First-principles data

[GFN1-xTB (tight binding)] 3C-SiC (space group F-43m): energy per atom referenced to the P3m1 structure = -679.5 meV atom⁻¹